Ni5AuInCo in Immm by GGA-PBEsol => volume 12.4 Å³ per atom